The ligand transfer O* + TiF4 → O-TiF3* + F*, which hands F to a top Mg atom (originally bonded to 5 O) on clean (100) surface of MgO (1.41 nm^2 surface supercell) was studied in HSE06-D3(BJ)//r2SCAN+rVV10 (remark: not checked against measurements), where its adsorption energy E_ads prior to reaction, with negative values for exothermic adsorption equals -2.57 eV and its reaction energy relative to the separated reactants equals -0.23 eV.
Within r2SCAN+rVV10//rev-vdW-DF2, solid Ti(C5H4tBu)(C5H7N2)Cl2 (C5H7N2 has SMILES Cc1cc(C)[n-]n1) (molecular crystal, sp. gr. P-1, Z(primitive) = 2) (remark: the same calculation in rev-vdW-DF2 missed its lab check on differences between like compounds) is found to have an energy of sublimation in the static-lattice approximation of 134.1 kJ/mol and a ΔH_subl at T = 298 K of 128.8 kJ/mol.
An ordered monolayer of the carboxylic acid C12H22O2 (R-COOH → RCOO* + ½ H2, R = undec-10-enyl) on bare Ru(0001) was studied in optB88-vdW on rev-vdW-DF2 geometries (remark: this kind of calculation missed its lab check), where its most stable coverage by energy per molecule (among 3.97, 4.54 and 5.29) equals 4.54 molecules/nm².
wurtzite GaN with Ca on 8.33% of the cation sites and Si on 8.33% of the cation sites ((0001) film at +2% biaxial strain, one quasi-random Ga40Ca4Si4N48 cell, uniform polarization reversal through the layered hexagonal structure) was studied in PBEsol (remark: the same calculation in r2SCAN+rVV10 missed its lab check; real films switch at far lower fields), where its Ec,int from the path's maximum slope, forward direction equals 33.7 MV/cm and its homogeneous-switching coercive field from the path's steepest slope, backward equals 32.4 MV/cm.
The W_Hf-Al_Hf complex in ordered Hf0.5Zr0.5O2 (Pc, No. 7) (polar orthorhombic phase, Hf and Zr in alternate (001) planes, charge 0, spin 1/2, about C1 symmetry, nucleus: O with 1 W at 2.04 Å, 2 Zr at 2.15 to 2.34 Å and 1 Hf at 2.31 Å, 2.04 Å from the atom with the most spin) was studied in r2SCAN on HSE06 geometries (remark: in a test radical the isotropic part was over 25% off the all-electron value), where its isotropic part of the ¹⁷O hyperfine tensor equals -3.91 MHz and its A_dip(¹⁷O) (A∥ = A_iso + 2A_dip) equals -4.96 MHz.
Within DD-PBE0 on HSE06 geometries, the Zn_Al-Zn_Al complex in AlN (charge -1, spin 1/2, about Cs symmetry, nucleus: Al with 4 N at 1.86 to 1.90 Å, 1.86 Å from the atom with the most spin, mean of 2 alike) is found to have an e²qQ/h of ²⁷Al of 2.96 MHz and a net unpaired spin inside the atomic Voronoi polyhedron of -0.001 electrons.
gaseous ZrCp2Cl (name: chlorobis(cyclopentadienyl)zirconium) was studied in G0W0@ωB97X-D3(BJ)//ωB97X-D3(BJ) (remark: not checked against measurements), where its electron binding energy of occupied level 7, numbered downward from the highest with degenerate levels taken together equals 11.3 eV, its electron binding energy of occupied level 8, numbered downward from the highest with degenerate levels taken together equals 13.1 eV, its electron binding energy of occupied level 9, numbered downward from the highest with degenerate levels taken together equals 13.3 eV, its electron binding energy of occupied level 10, numbered downward from the highest with degenerate levels taken together equals 13.8 eV, its electron binding energy of occupied level 11, numbered downward from the highest with degenerate levels taken together equals 14.0 eV and its electron binding energy of occupied level 12, numbered downward from the highest with degenerate levels taken together equals 17.7 eV.
A surface Cu atom (bonded to 9 Cu, and to As of the adsorbate; 0.1 Å above the adsorbate-free surface's top heavy atom) beside intact adsorbed As(NMe2)3 on bare Cu(111) (coverage 1.14 per nm²) was studied in r2SCAN ΔSCF on r2SCAN+rVV10 geometries (remark: its lab check passed, but had no case like this), where its Cu 2p3/2 core-level binding energy (CLBE, Fermi-level reference, aligned to one measured peak) equals 933.07 eV, its Cu 2p3/2 BE shift from the substrate signal equals 0.27 eV, its Cu 2p3/2 core-level shift excluding final-state screening, relative to the same line of the substrate equals 0.38 eV and its final-state component of the Cu 2p3/2 CLS (referenced to the substrate line) equals -0.11 eV.
The etch step (*Ge)GeH3 + *Ge-H → *Ge + *Ge + GeH4(g) (GeH4 leaving, with a neighbour's H; once the site has reacted with 2 H2) on (111)-oriented germanium in which every top surface atom carries one H atom (supercell cross-section 1.25 nm²) was studied in r2SCAN+rVV10 (remark: may include the relief of strain in an etched pit), where its Δμ⊥ per cell (outward positive, post-step minus pre-step surface, any gas product gone) equals -0.01 e Å.
Within ωB97M-V/SMD//B3LYP-D4, the aqueous oxidation of the Si-H bond of Si(OSiH3)2(SiH3)-H (a cluster model of silicon's native oxide) by H2O2 with F⁻ (3 further explicit waters, etchant at 1 mol/L, its parts already together, multistep oxidation) (remark: this method missed its lab check) is found to have a gas-phase electronic term ΔE‡_gas of the Gibbs energy of activation at 25 °C of -40.6 kJ/mol, an implicit solvation contribution to the free energy barrier at 25 °C of 77.6 kJ/mol, a zero-point component ΔE_ZPE of the Gibbs activation energy at 25 °C of -5.7 kJ/mol, a ΔH_therm contribution to ΔG‡(25 °C) of -0.9 kJ/mol and a −TΔS contribution to ΔG‡ at 25 °C of 58.8 kJ/mol.
Within r2SCAN, a V_O–2H complex near the Al2SiO5/GaN(0001) interface (a-Al2SiO5/GaN(0001) Ga-face, interface 1, 0.8 Å into the a-Al2SiO5) (remark: one site in one model; this method missed its lab check) is found to have a Ga–H interatomic distance, q = +2 of 1.559 Å, a harmonic Ga–H stretching wavenumber in charge state +2 of 1949 cm⁻¹, an anharmonic Ga–H stretching frequency, charge state +2 of 1899 cm⁻¹, a harmonic vibrational frequency of the Ga-D stretch, charge +2 of 1388 cm⁻¹ and a ν_anh(Ga-D), charge +2 of 1363 cm⁻¹.
Within r2SCAN ΔSCF, the point defect Ag_Ga in CuAu-I ordered In0.5Ga0.5As (In and Ga in alternate (001) planes (the real alloy is mostly random), charge -2, atom: In with 4 As at 2.58 to 2.64 Å, 4.2 Å from the defect) (remark: such values missed their lab check, which had only other elements; one k-point can split like atoms by about 0.3 eV) is found to have a ΔBE(In 3d) vs. defect-free bulk of -0.51 eV, an initial-state component of the indium 3d XPS chemical shift, referenced to the defect-free host of -0.50 eV and a final-state term of the In 3d CLS (referenced to the defect-free bulk) of -0.01 eV.